DFT results

1. Sc2O2S [P-3m1]: r2SCAN+rVV10 theoretical Eg 2.37 eV
2. LuSnSbO6 [P312]: r2SCAN formation energy from the elements -2.33 eV/atom